Calculated properties

tetragonal Cu2ZnSiSe4 (space group I-4) | r²SCAN | magnetization M: 0.00 Bohr magnetons per atom